low-density a-InGaZnO4 model with ρ = 5.53 g·cm⁻³, Zn atom (bonded to 4 O at 1.94 to 2.09 Å), quenched sample no. 3, free of defects by HSE06 on r²SCAN geometries (remark: such values missed their lab check; a learned potential made the glass) => quadrupole coupling C_Q of ⁶⁷Zn 21.2 MHz